{"formula": "Co2CuAl", "sg": "P4/mmm", "xc": "DFT (PBEsol)", "c12 [GPa]": 46.94, "c13 [GPa]": 169.5, "c33 [GPa]": 248.3, "c44 [GPa]": 167.3, "highest spin magnetic moment among all atomic sites [μB]": 0.631, "Voigt-Reuss-Hill Poisson ratio ν_VRH": 0.294}
{"formula": "Sc5As4Se", "sg": "Immm", "xc": "SevenNet-l3i5 (machine-learned potential)", "B_0 [GPa]": 80}
{"formula": "ordered MgSn0.5Si0.5N2", "sg": "I-4", "xc": "DFT-LDA", "calculated lowest direct band-gap energy E_dir [eV]": 2.536}
{"formula": "ZnAc2O4", "sg": "I4/mmm", "case": "+1% biaxial strain in the (001) plane, other dimensions held", "xc": "HSE06 hybrid DFT", "calculated lowest direct band-gap energy E_dir [eV]": 4.420, "elastic strain energy [meV/atom]": 2.668, "mean in-plane stress (negative in compression) [GPa]": 3.082}